Computed values

CaAlB3O7 (No. 67) / DFT (r2SCAN) / √⟨u²⟩ per Cartesian component for Ca at 0 K 0.051 Å / √⟨u²⟩ per Cartesian component for Al at 0 K 0.042 Å / √⟨u²⟩ per Cartesian component for B at 0 K 0.048 Å / √⟨u²⟩ per Cartesian component for O at 0 K 0.048 Å
BaAg2SiTe2Se2 (C2) / r²SCAN+rVV10 (remark: without LO-TO splitting) / top zone-centre optical mode 415 cm-1
ordered Zr0.5Ti0.5N (No. 166) / DFT (r2SCAN) / cell volume per atom 10.8 Å³ per atom
YCu7O12 (Im-3) / DFT (r2SCAN) / vibrational free energy at 50 K 69 meV/atom / vibrational free energy at 100 K 68 meV/atom / vibrational free energy at 200 K 61 meV/atom / vibrational free energy at 298 K 47 meV/atom / vibrational free energy at 600 K -32 meV/atom / vibrational free energy at 1000 K -191 meV/atom